Simulation summary

MnCs$_{3}$Br$_{5}$ in I4/mcm by HSE06 with independent particles, at long wavelengths → Δn(ω→0) (IPA on HSE06 bands) 0.001, long-wavelength refractive index (HSE06-IPA) 1.71
Zn$_{2}$Mo (11$\bar{2}$1) in P6$_{3}$/mmc by PBEsol → γ$_{surf}$ 2.14 J/m²
MnRuAl2 in Fm-3m by r2SCAN → V/N 13.6 Å3/atom
KBiC$_{2}$O$_{6}$ in P2$_{1}$ by rev-vdW-DF2 → net magnetization 0.00 μB per atom
In$_{2}$CdSiAs$_{4}$ in I$\bar{4}$2m by r2SCAN+rVV10 → modulus of rigidity 31 GPa, elastic modulus 80 GPa
Ir$_{2}$CdTe$_{4}$ in Fd$\bar{3}$m by r2SCAN → V/N 26.9 Å3/atom
Th$_{2}$YH$_{6}$ in Immm by PBEsol → V/N 12.7 Å3/atom
In3O3(BO3) in P63/m by HSE06 → V/N 12.8 Å3/atom
LiVS$_{2}$ (lithium vanadium disulfide) in R3m by PBEsol → net magnetization 0.00 μB per atom
Tc$_{3}$MoZrSc in R3m, spin-orbit: if heavy by r2SCAN with the coupling to phonons → Sommerfeld coefficient γ (r2SCAN, SOC-corrected where applicable) 23.10 mJ/(mol K²)
GeSb$_{2}$ (10$\bar{1}$1) in P$\bar{3}$m1 by r2SCAN+rVV10 → work function φ 4.40 eV
NiHf3S6 in R-3 by r2SCAN's bands fitted to HSE06's (with spin-orbit coupling) → HSE06+SOC band gap of the bands used (negative for band overlap) -0.03 eV
NiCo$_{8}$ in I4/mmm by r2SCAN → V/N 10.8 Å3/atom
ScHoS$_{3}$ in Pnma by r2SCAN → a-axis lattice thermal conductivity at 300 K (r2SCAN, phonon BTE) 2.27 W/(m·K), b-axis κ$_{l}$ at T = 300 K obtained by solving the BTE with the r²SCAN functional 2.06 W/(m·K), κ$_{L}$ along c at 300 K (r2SCAN-BTE) 1.87 W/(m·K), cutoff MFP giving half of the total lattice thermal conductivity at 300 K by the BTE with the r2SCAN meta-GGA 12.7 nm, directionally averaged lattice thermal conductivity κ$_{l}$ at 300 K for a monoisotopic composition (Peierls–Boltzmann equation, r2SCAN) 2.08 W/(m·K), Γ$_{4ph}$/Γ$_{total}$ of heat-carrying phonons at 300 K (r2SCAN, BTE) 14.5 %
NiAs-type rhodium monotelluride by vdW-DF-cx → net magnetization 0.00 μB per atom
HfSrGeO$_{5}$ in C2/c by r2SCAN → V/N 14.0 Å3/atom